{"compound": "Nb₅Mn₅Si₆", "space_group": "P31m", "method": "DFT-PBEsol", "net moment [μB per atom]": 0.57}
{"compound": "CaRu₂HfO₆", "space_group": "R32", "system": "in the unit cell of CaAl₂HfO₆", "method": "DFT-PBEsol", "net moment [μB per atom]": 0.12}